{"formula": "amorphous gallium-zinc oxide (2:1 Ga:Zn)", "case": "Ga atom (bonded to 4 O at 1.81 to 1.86 Å) (the lower in coupling of 2 such), quenched structure 5, no defects", "xc": "r2SCAN meta-GGA", "remark": "such values missed their lab check; a learned potential made the glass", "⁷¹Ga quadrupole coupling C_Q (eQV_zz/h) [MHz]": -16.2, "EFG asymmetry parameter η": 0.52}
{"formula": "amorphous In-Ga-Zn-O (In:Ga:Zn = 1:2:1)", "case": "Ga atom (bonded to 5 O at 1.82 to 2.28 Å), quenched structure 6, no defects", "xc": "r2SCAN meta-GGA", "remark": "such values missed their lab check; a learned potential made the glass; the sign means little, as η is near 1", "⁷¹Ga quadrupole coupling C_Q (eQV_zz/h) [MHz]": 26.0, "EFG asymmetry parameter η": 0.98}
{"formula": "amorphous In-Ga-Zn oxide (In:Ga:Zn = 3:2:1)", "case": "Ga atom (bonded to 4 O at 1.84 to 1.91 Å), defect-free, quenched sample 5", "xc": "r2SCAN meta-GGA", "remark": "such values missed their lab check; a learned potential made the glass", "⁷¹Ga quadrupole coupling C_Q (eQV_zz/h) [MHz]": 15.1, "EFG asymmetry parameter η": 0.28}
{"formula": "amorphous indium-gallium oxide (1:5 In:Ga)", "case": "Ga atom (bonded to 4 O at 1.78 to 1.91 Å), quenched structure 3, no defects", "xc": "HSE06 on r2SCAN geometries", "remark": "such values missed their lab check; a learned potential made the glass", "⁷¹Ga quadrupole coupling C_Q (eQV_zz/h) [MHz]": 22.0}